DFT results

r2SCAN+rVV10 gives the band of the bend of SiH bonded to three Si (10 modes per cell) at the reacting site before the step Si-H* + Ir(acac)3 → Si-Ir(acac)2* + Hacac on H-terminated Si(100)-(2×1) (one H per dimer atom) (1.2 nm² surface cell) a minimum harmonic wavenumber among the band's modes of 599 cm^-1 and a harmonic frequency ω of the band's highest-frequency mode of 634 cm^-1.